compound; space group; theory; result
monoclinic Li3P11; Cm; DFT-r2SCAN; "n-type DOS effective mass 1.1 m₀; effective density of states for electrons at T = 300 K 2.9e+19 cm^-3; energy separation to the next conduction band 0.37 eV; effective hole mass 0.72 m₀; valence-band density-of-states effective mass 0.73 m₀; Nv at 300 K 1.6e+19 cm^-3"
monoclinic LaY3Se6; P21/m; r2SCAN+rVV10; "n-type DOS effective mass 0.86 m₀; effective density of states for electrons at T = 300 K 2e+19 cm^-3; energy separation to the next conduction band 0.50 eV; effective hole mass 0.56 m₀; valence-band density-of-states effective mass 0.70 m₀; Nv at 300 K 1.5e+19 cm^-3"
tetragonal FrLiCdS2; I-4m2; r2SCAN+rVV10; "n-type DOS effective mass 0.24 m₀; effective density of states for electrons at T = 300 K 2.9e+18 cm^-3; energy separation to the next conduction band 1.57 eV; effective hole mass 1.4 m₀; valence-band density-of-states effective mass 1.4 m₀; Nv at 300 K 4.3e+19 cm^-3"
tetragonal Rb4Ru2OCl10; I4/mmm; r2SCAN+rVV10; "n-type DOS effective mass 23 m₀; effective density of states for electrons at T = 300 K 2.7e+21 cm^-3; energy separation to the next conduction band 0.00 eV; effective hole mass 3.6 m₀; valence-band density-of-states effective mass 5.4 m₀; Nv at 300 K 3.1e+20 cm^-3"
triclinic TlCoMnCl6; P1; r2SCAN+U+rVV10; "n-type DOS effective mass 2.5 m₀; effective density of states for electrons at T = 300 K 9.8e+19 cm^-3; separation between the lowest conduction band and the next one of the same spin 2.35 eV; absolute energy difference between the majority- and minority-spin conduction band edges 2.82 eV; effective hole mass 1.1 m₀; valence-band density-of-states effective mass 1.6 m₀"
C6H10N6O4; P-1; r2SCAN+rVV10; "n-type DOS effective mass 7.5 m₀; effective density of states for electrons at T = 300 K 5.2e+20 cm^-3; energy separation to the next conduction band 0.00 eV; effective hole mass 4.8 m₀; valence-band density-of-states effective mass 4.9 m₀; Nv at 300 K 2.7e+20 cm^-3"
orthorhombic PmAcS3; Pnma; r2SCAN+rVV10; "n-type DOS effective mass 0.43 m₀; effective density of states for electrons at T = 300 K 7.2e+18 cm^-3; energy separation to the next conduction band 0.50 eV; effective hole mass 1.2 m₀; valence-band density-of-states effective mass 2.2 m₀; Nv at 300 K 8.2e+19 cm^-3"
tetragonal Mg30ZnCoO32; P4/mmm; r2SCAN+U; "n-type DOS effective mass 14 m₀; effective density of states for electrons at T = 300 K 1.3e+21 cm^-3; separation between the lowest conduction band and the next one of the same spin 0.98 eV; absolute energy difference between the majority- and minority-spin conduction band edges 1.03 eV; effective hole mass 2.0 m₀; valence-band density-of-states effective mass 2.5 m₀"